A neutral V vacancy (site 1 of 3) in HfV3O8 (Cm) (36-atom cell, from the pure elements) was studied in r2SCAN (remark: doubtful), where its formation energy equals 4.61 eV.
Within SCAN, Vac_N^{0} (next to 1 Al and 3 Nb) in trigonal Nb3AlC2N2 (P3m1) (supercell size: 32 atoms, reference: pure elements) (remark: doubtful: it includes the strain energy of another functional's geometry) is found to have a formation energy of 2.45 eV.